Simulation summary

Calculations on hexagonal ZnO (space group P63mc, hexagonal) (wurtzite structure, in biaxial tension in (10-10), equal strains in the plane, free along its normal) with PBEsol yield a mean in-plane true stress (at 0.8% biaxial strain) of 1.48 GPa, a mean in-plane true stress (at 2% biaxial strain) of 3.78 GPa, a mean in-plane true stress (at 4% biaxial strain) of 7.63 GPa, a mean in-plane true stress (at 6% biaxial strain) of 11.3 GPa, a mean in-plane true stress (at 8% biaxial strain) of 14.8 GPa and a mean in-plane true stress (at 10% biaxial strain) of 17.8 GPa.

Calculations on PtAl2 (space group Fm-3m) (fluorite-type structure, in biaxial tension in (111), equal strains in the plane, free along its normal) with r2SCAN (remark: past the first instability in r2SCAN) yield a mean in-plane true stress (at 8% biaxial strain) of 15.1 GPa, a mean in-plane true stress (at 10% biaxial strain) of 18.1 GPa, a mean in-plane true stress (at 12% biaxial strain) of 20.5 GPa, a mean in-plane true stress (at 14% biaxial strain) of 22.4 GPa, a mean in-plane true stress (at 16% biaxial strain) of 23.7 GPa and a mean in-plane true stress (at 18% biaxial strain) of 24.4 GPa.